Calculated properties

We ran MS2 on the (010) facet of B4N3P in #8 (4.1-Å-thick slab) (remark: doubtful: it includes the strain energy of another functional's geometry) and found that its surface energy γ is 1.07 J m-2.
We ran LDA on the (10-10) facet of HgS in #186 (3.6-Å-thick slab) (remark: doubtful: it includes the strain energy of another functional's geometry) and found that its surface energy γ is 0.48 J m-2.
We ran GGA-PBEsol on the (001) surface of LuNbO4 in P21 (16.0 Å film) (remark: doubtful: it includes the strain energy of another functional's geometry) and found that its surface energy γ is 1.95 J m-2.
We ran GGA-PBE on the (10-10) surface of ScInN2 in R-3m (4.7 Å film) (remark: doubtful: it includes the strain energy of another functional's geometry) and found that its surface energy γ is 2.33 J m-2.